First-principles data

Formula & System & Theory & Remark & ¹⁷O NMR quadrupolar coupling parameter C_Q [MHz] \\
\hline
InGaZnO4 in a low-density amorphous state at 5.53 g/cm³ & O atom (bonded to 2 Ga and 1 Zn; 2.91 Å from the defect) (the higher in coupling of 2 such) at an O vacancy holding one H (charge -1; as H on metal; the missing O was bonded to 1 Ga and 2 Zn; nearest metals Ga at 1.6 Å, Zn at 2.4 Å, Zn at 2.8 Å, Zn at 3.3 Å and Ga at 3.3 Å) & LAK on r²SCAN geometries & such values missed their lab check; a learned potential made the glass; metals trap two of the electrons, and in HSE06 such forms are almost never as stable as charge +1 & 4.84 \\